La2YCu3O6 (space group C2/m) / GGA-PBEsol / G_Hill: 29.05 GPa / aggregate Young's modulus Y (VRH): 80.41 GPa / highest zone-center phonon frequency of the computed cell: 659.1 cm-1 / mixing enthalpy with respect to R-3m YCuO2 and R-3m LaCuO2: 7.869 meV/atom / Poisson's ratio νH in the Hill approximation: 0.384 / isotropic aggregate VP: 5.350 km s⁻¹